Computed values

Task: estimate the PBE result for RhCuAl2 in P4/mmm.
Answer: formation energy -0.6 eV/atom

Task: estimate the r2SCAN result for Al substituting for Mg in chalcopyrite MgSnAs2 in I-42d (1 in 8).
Answer: lattice constant a 6.117 Å, lattice constant c 11.80 Å, mean distance from the doped site to its 4 nearest neighbours 2.489 Å and change in volume per atom -0.231 %

Q: What does r2SCAN+rVV10 give for a sheet of BiNbS2Se2 in Pm (2 layers) (remark: doubtful)?
A: The ionization energy is 5.7 eV.

Q: What does PW91 give for a (010) slab of LiAsSe2 in Cc (8.1 Å film)?
A: The ionization energy is 5.3 eV.